{"formula": "TiCaN2", "sg": "Pmmn", "xc": "AFQMC on cohesion (against r²SCAN)", "AFQMC correction to the cohesive energy [eV atom⁻¹]": -0.22}
{"formula": "BeB2C2", "sg": "Pmc2_1", "xc": "AFQMC on cohesion (against r²SCAN)", "AFQMC correction to the cohesive energy [eV atom⁻¹]": -0.17}
{"formula": "AlBeLiO3", "sg": "R3m", "xc": "AFQMC on cohesion (against r²SCAN)", "AFQMC correction to the cohesive energy [eV atom⁻¹]": -0.03}
{"formula": "2H-WTe2", "sg": "P6_3/mmc", "xc": "AFQMC on cohesion (against r²SCAN+rVV10)", "AFQMC correction to the cohesive energy [eV atom⁻¹]": 0.15}
{"formula": "BaPbZr2O6", "sg": "Imm2", "xc": "AFQMC on cohesion (against r²SCAN)", "AFQMC correction to the cohesive energy [eV atom⁻¹]": 0.11}
{"formula": "β-TeO3", "xc": "AFQMC on cohesion (against r²SCAN)", "AFQMC correction to the cohesive energy [eV atom⁻¹]": -0.07}
{"formula": "MgZrO3", "sg": "R3c", "xc": "AFQMC on cohesion (against r²SCAN)", "AFQMC correction to the cohesive energy [eV atom⁻¹]": 0.05}
{"formula": "WBe3N4", "sg": "I-42m", "xc": "AFQMC on cohesion (against r²SCAN)", "AFQMC correction to the cohesive energy [eV atom⁻¹]": 0.01}